Computed values

When a surface Al atom (bonded to 6 Ru and 4 Al, and to Cl of the adsorbate; level with the adsorbate-free surface's top heavy atom) beside reacted TiCl4 (split into Cl3Ti (on Al and Ru) and Cl (on Al and Ru)) on bare (110) face of RuAl (1.00 nm⁻² coverage) is calculated with r2SCAN ΔSCF on r2SCAN+rVV10 geometries (remark: its lab check passed, but had no case like this; its calibration, in a metal, may not carry over; other products may be lower), the Al 2p3/2 binding energy (referenced to the Fermi level, calibrated to one measured line) is 72.42 eV. When a surface Al atom (bonded to 3 O, and to F of the adsorbate; 0.4 Å above the adsorbate-free surface's top heavy atom; one of 2 alike) beside reacted NF3 (split into NO (with O from the slab, with no bond to the surface) and 3 × F (on Al)) on clean α-Al2O3(0001) (0.73 nm⁻² coverage) is calculated with PBEsol ΔSCF on r2SCAN+rVV10 geometries (remark: its lab check passed, but had no case like this; its calibration, in a metal, may not carry over; other products may be lower), the Al 2p3/2 binding energy (referenced to the vacuum level of the adsorbate-free surface, calibrated to one measured line) is 78.07 eV. We ran RPBE ΔSCF on r2SCAN+rVV10 geometries on a surface Al atom (bonded to 6 Ni and 2 Al, and to O of the adsorbate; 0.4 Å above the adsorbate-free surface's top heavy atom) beside intact adsorbed SiMe3(OMe) on bare (110) face of NiAl (1.08 nm⁻² coverage) (remark: its lab check passed, but had no case like this; its calibration, in a metal, may not carry over) and found that its Al 2p3/2 binding energy (referenced to the Fermi level, calibrated to one measured line) is 72.92 eV. When a surface Al atom (bonded to 3 N, and to O of the adsorbate; 0.1 Å above the adsorbate-free surface's top heavy atom) beside the adsorbed product of the step MoO2Cl2 → MoO2Cl* + Cl* on bare (10-10) face of AlN (1.08 nm⁻² coverage) is calculated with r2SCAN ΔSCF on r2SCAN+rVV10 geometries (remark: its lab check passed, but had no case like this; its calibration, in a metal, may not carry over; the product may have lower forms), the Al 2p3/2 binding energy (referenced to the vacuum level of the adsorbate-free surface, calibrated to one measured line) is 78.36 eV.